DFT results

Within transition-state theory on rev-vdW-DF2//r²SCAN+rVV10, the reaction O-H* + Ru(acac)2(CO)2 → O-Ru(acac)(CO)2* + Hacac (Ru(acac)2(CO)2 = bis(acetylacetonato)dicarbonylruthenium) on amorphous SiO2 with 4.1 OH/nm² (1.45 nm² supercell, gas pressure 10 Pa) (remark: this method missed its lab check on sticking probabilities; an approximate top, which may be no true saddle; crowded by its periodic images; one patch of a glass that a learned potential made; the saddle may be that of another motion; the slab has a lower form) is found to have a Arrhenius activation energy of the reaction from the adsorbed state (250 °C) of 1.03 eV, a log10 of the rate constant of the reaction from the adsorbed state in s⁻¹ (250 °C) of 2.6, a log10 of the reverse rate constant in s⁻¹ (250 °C) of 7.3 and a log10 of the forward rate per site in s⁻¹, ignoring the reverse reaction (250 °C) of -3.0.
Within transition-state theory on optB88-vdW//r²SCAN+rVV10, the reaction Ru(tmm)(CO)3 → Ru(tmm)(CO)2* + CO (Ru(tmm)(CO)3 = tricarbonyl(trimethylenemethane)ruthenium) on a-Si3N4 surface bearing 4.3 NH2 groups and 4.3 NH groups per nm² (1.16 nm² supercell, gas pressure 10 Pa) (remark: r2SCAN+rVV10 missed its lab check on sticking probabilities; its edge-sharing tetrahedra may be unusually reactive; one patch of a glass that a learned potential made; the slab has a lower form) is found to have a Arrhenius activation energy of the reaction from the adsorbed state (250 °C) of 1.46 eV, a log10 of the rate constant of the reaction from the adsorbed state in s⁻¹ (250 °C) of -1.1, a log10 of the reverse rate constant in s⁻¹ (250 °C) of 5.6 and a log10 of the reaction probability per collision (250 °C) of -11.8.
The reaction HfCl4 → HfCl3* + Cl* at a full inhibitor layer of butyl(dimethylamino)dimethylsilane (bound by SiMe2(nBu)(NMe2) → SiC8H20N* + ½ H2; 1.3 per nm²), less one molecule per cell, on clean Cu(111) surface (1.48 nm² supercell, gas pressure 10 Pa) was studied in transition-state theory on optB88-vdW//r²SCAN+rVV10 (remark: not checked against measurements; with estimated vibrations), where its Arrhenius activation energy of the reaction from the adsorbed state (250 °C) equals 0.17 eV, its log10 of the rate constant of the reaction from the adsorbed state in s⁻¹ (250 °C) equals 11.5, its log10 of the reverse rate constant in s⁻¹ (250 °C) equals 11.6 and its log10 of the forward rate per site in s⁻¹, ignoring the reverse reaction (250 °C) equals 4.1.
Within transition-state theory on ωB97M-V//r²SCAN+rVV10, the reaction [C4H9S]* + HfCp(NMe2)3 → NMe2* + [C4H9S]Hf(C5H5)(NMe2)2 (HfCp(NMe2)3 = (cyclopentadienyl)tris(dimethylamido)hafnium) at a full inhibitor layer of butanethiol (bound by BuSH + OH* → C4H9S* + H2O; 3.3 per nm²) on amorphous HfO2 with 6.7 OH/nm² (1.19 nm² supercell, gas pressure 10 Pa) (remark: not checked against measurements; from a constrained structure, not a true saddle; one patch of a glass that a learned potential made; with estimated vibrations) is found to have a Arrhenius activation energy of the reaction from the adsorbed state (250 °C) of 1.20 eV, a log10 of the rate constant of the reaction from the adsorbed state in s⁻¹ (250 °C) of 0.2, a log10 of the reverse rate constant in s⁻¹ (250 °C) of 5.4 and a log10 of the reaction probability per collision (250 °C) of -10.3.
The reaction CoCp(CO)2 → C7H4CoO2* + H* (by C-H scission; CoCp(CO)2 = dicarbonyl(cyclopentadienyl)cobalt) at a full inhibitor layer of (dimethylamino)trimethylsilane (bound by SiMe3(NMe2) → SiC5H14N* + ½ H2; 1.9 per nm²) on clean Ru(0001) surface (1.57 nm² supercell, gas pressure 10 Pa) was studied in transition-state theory on optB88-vdW//r²SCAN+rVV10 (remark: not checked against measurements; from a constrained structure, not a true saddle; the inhibitors move aside, over an unknown barrier; the rate leaves out the wait in a deeper state, so may be far too fast; the top may be a constrained point on the way into the layer; with estimated vibrations), where its Arrhenius activation energy of the reaction from the adsorbed state (250 °C) equals 0.92 eV, its log10 of the rate constant of the reaction from the adsorbed state in s⁻¹ (250 °C) equals 3.1, its log10 of the reverse rate constant in s⁻¹ (250 °C) equals -6.2 and its log10 of the reaction probability per collision (250 °C) equals -10.4.